Calculations on CoBe8Ga (space group R-3m) with DFT (r2SCAN) yield a density ρ of 3.77 g cm⁻³, a decomposition energy (negative if stable) of 126 meV atom⁻¹, an E$_{coh}$ per atom of 3.78 eV/atom and an electronic density of states at the Fermi level N(E$_F$) of 0.24 per eV per atom.
Calculations on tetragonal LiSc$_2$MgZn$_2$Ga$_4$Al$_{14}$ (space group P4mm) with DFT (r2SCAN) yield a density ρ of 3.83 g cm⁻³, a decomposition energy (negative if stable) of 62 meV atom⁻¹, an E$_{coh}$ per atom of 3.33 eV/atom and an electronic density of states at the Fermi level N(E$_F$) of 0.35 per eV per atom.
Calculations on trigonal Li$_2$Y$_2$MgHfZr$_3$N$_8$ (space group P3m1) with DFT (r2SCAN) yield a density ρ of 6.46 g cm⁻³, a decomposition energy (negative if stable) of 24 meV atom⁻¹, an E$_{coh}$ per atom of 6.09 eV/atom and an electronic density of states at the Fermi level N(E$_F$) of 0.13 per eV per atom.
Calculations on rhombohedral HfSnO$_3$ (space group R-3) with r²SCAN+rVV10 yield a density ρ of 6.74 g cm⁻³, a decomposition energy (negative if stable) of 149 meV atom⁻¹ and an E$_{coh}$ per atom of 6.50 eV/atom.
Calculations on trigonal Mn$_3$Ta$_6$O$_{11}$ (space group P-3m1) with r²SCAN+U yield a density ρ of 9.67 g cm⁻³ and a decomposition energy (negative if stable) of 28 meV atom⁻¹.
With vdW-DF3-opt2, we obtain for NbTe3 (space group P21/m) a density ρ of 7.32 g cm⁻³, a decomposition energy (negative if stable) of 60 meV atom⁻¹ and an electronic density of states at the Fermi level N(E$_F$) of 0.42 per eV per atom.
Calculations on rhombohedral PtTe$_4$ (space group R-3m) with r²SCAN+rVV10 yield a density ρ of 8.76 g cm⁻³, a decomposition energy (negative if stable) of 142 meV atom⁻¹, an E$_{coh}$ per atom of 3.34 eV/atom and an electronic density of states at the Fermi level N(E$_F$) of 0.62 per eV per atom.
Calculations on cubic Mn$_3$Fe$_4$Co$_8$Ga (space group Pm-3m) with DFT (r2SCAN) yield a density ρ of 8.40 g cm⁻³, a decomposition energy (negative if stable) of 20 meV atom⁻¹, an E$_{coh}$ per atom of 4.52 eV/atom and an electronic density of states at the Fermi level N(E$_F$) of 0.35 per eV per atom.
With DFT (r2SCAN), we obtain for orthorhombic BiCuVO$_5$ (space group P2$_1$2$_1$2$_1$) a density ρ of 6.21 g cm⁻³, a decomposition energy (negative if stable) of 44 meV atom⁻¹ and an E$_{coh}$ per atom of 4.87 eV/atom.
With DFT (r2SCAN), we obtain for rhombohedral ZnGaPS (space group R3m) a density ρ of 4.11 g cm⁻³, a decomposition energy (negative if stable) of 25 meV atom⁻¹ and an E$_{coh}$ per atom of 3.38 eV/atom.
With r²SCAN+rVV10, we obtain for trigonal CaMgTe$_2$ (space group P-3m1) a density ρ of 4.59 g cm⁻³, a decomposition energy (negative if stable) of 33 meV atom⁻¹ and an E$_{coh}$ per atom of 3.70 eV/atom.
With DFT (PBEsol), we obtain for La2Si2ON4 (space group P21) a density ρ of 5.53 g cm⁻³ and a decomposition energy (negative if stable) of 60 meV atom⁻¹.
With DFT (r2SCAN), we obtain for monoclinic YC (space group C2/m) a density ρ of 4.25 g cm⁻³, a decomposition energy (negative if stable) of 79 meV atom⁻¹, an E$_{coh}$ per atom of 6.25 eV/atom and an electronic density of states at the Fermi level N(E$_F$) of 0.39 per eV per atom.
Calculations on triclinic Zn$_2$FeWO$_6$ (space group P1) with r²SCAN+U yield a density ρ of 7.11 g cm⁻³ and a decomposition energy (negative if stable) of 64 meV atom⁻¹.
Calculations on LiMg2FeO4 (space group Pmn21) with r²SCAN+U+rVV10 yield a density ρ of 3.19 g cm⁻³ and a decomposition energy (negative if stable) of 98 meV atom⁻¹.
Calculations on monoclinic CaLaTiWO$_6$ (space group Pc) with r²SCAN+U yield a density ρ of 6.83 g cm⁻³ and a decomposition energy (negative if stable) of 83 meV atom⁻¹.
With r²SCAN+rVV10, we obtain for trigonal WBSe$_3$ (space group P-3m1) a density ρ of 7.60 g cm⁻³, a decomposition energy (negative if stable) of 7 meV atom⁻¹ and an E$_{coh}$ per atom of 5.02 eV/atom.
With DFT (r2SCAN), we obtain for orthorhombic TbB$_3$O$_6$ (space group Ibam) a density ρ of 4.85 g cm⁻³.
Calculations on trigonal ZnSi$_4$C$_4$ (space group P-3m1) with DFT (r2SCAN) yield a density ρ of 3.61 g cm⁻³, a decomposition energy (negative if stable) of 189 meV atom⁻¹, an E$_{coh}$ per atom of 5.70 eV/atom and an electronic density of states at the Fermi level N(E$_F$) of 0.02 per eV per atom.
Calculations on tetragonal Ba$_3$SrZr$_4$O$_{12}$ (space group P4$_2$/nmc) with DFT (r2SCAN) yield a density ρ of 5.99 g cm⁻³ and an E$_{coh}$ per atom of 6.81 eV/atom.
With DFT (r2SCAN), we obtain for orthorhombic NaW$_3$O$_8$ (space group Pmma) a density ρ of 8.15 g cm⁻³, a decomposition energy (negative if stable) of 63 meV atom⁻¹, an E$_{coh}$ per atom of 6.19 eV/atom and an electronic density of states at the Fermi level N(E$_F$) of 0.27 per eV per atom.
Calculations on tetragonal Ta$_9$MnFe$_{10}$Sb$_{10}$ (space group P-4m2) with DFT (r2SCAN) yield a density ρ of 11.10 g cm⁻³, a decomposition energy (negative if stable) of 26 meV atom⁻¹, an E$_{coh}$ per atom of 5.06 eV/atom and an electronic density of states at the Fermi level N(E$_F$) of 0.07 per eV per atom.
With DFT (PBEsol), we obtain for Mg3GaO (space group Pm-3m) a density ρ of 3.45 g cm⁻³, a decomposition energy (negative if stable) of 190 meV atom⁻¹ and an electronic density of states at the Fermi level N(E$_F$) of 0.32 per eV per atom.
With DFT (r2SCAN), we obtain for orthorhombic Ta$_9$W (space group Cmmm) a density ρ of 16.90 g cm⁻³, a decomposition energy (negative if stable) of 22 meV atom⁻¹, an E$_{coh}$ per atom of 7.97 eV/atom and an electronic density of states at the Fermi level N(E$_F$) of 1.12 per eV per atom.
Calculations on tetragonal TaCoO4 (space group I41md) (non-spin-polarized) with r²SCAN+U yield a density ρ of 8.18 g cm⁻³.
With DFT (r2SCAN), we obtain for orthorhombic Ca$_3$Al$_4$ (space group Immm) a density ρ of 2.14 g cm⁻³, a decomposition energy (negative if stable) of 54 meV atom⁻¹, an E$_{coh}$ per atom of 3.22 eV/atom and an electronic density of states at the Fermi level N(E$_F$) of 0.43 per eV per atom.
Calculations on chalcopyrite MgSiP$_2$ (space group I-42d) with DFT (r2SCAN) yield a density ρ of 2.28 g cm⁻³, a decomposition energy (negative if stable) of -77 meV atom⁻¹ and an E$_{coh}$ per atom of 3.81 eV/atom. Measurements on MgSiP2 (I-42d) find a density of 2.296 g/cm³ (chalcopyrite, X-ray).
Calculations on orthorhombic SrCaCo$_2$N$_2$ (space group Pmmm) with DFT (r2SCAN) yield a density ρ of 4.69 g cm⁻³, a decomposition energy (negative if stable) of 16 meV atom⁻¹ and an E$_{coh}$ per atom of 4.45 eV/atom.
Calculations on tetragonal K$_4$CaCu$_2$O$_4$ (space group P4$_1$2$_1$2) with r²SCAN+U yield a density ρ of 3.08 g cm⁻³ and a decomposition energy (negative if stable) of 95 meV atom⁻¹.
With DFT (PBEsol), we obtain for La2Ga3AlN6 (space group P1) a density ρ of 6.06 g cm⁻³.
With r²SCAN+rVV10, we obtain for tetragonal InGa$_2$AlSb$_4$ (space group P-42m) a density ρ of 5.29 g cm⁻³, a decomposition energy (negative if stable) of 15 meV atom⁻¹ and an E$_{coh}$ per atom of 3.15 eV/atom.
Calculations on tetragonal Ag$_4$Au$_4$Cd (space group I4/mmm) with DFT (r2SCAN) yield a density ρ of 13.93 g cm⁻³, a decomposition energy (negative if stable) of 8 meV atom⁻¹, an E$_{coh}$ per atom of 3.02 eV/atom and an electronic density of states at the Fermi level N(E$_F$) of 0.29 per eV per atom.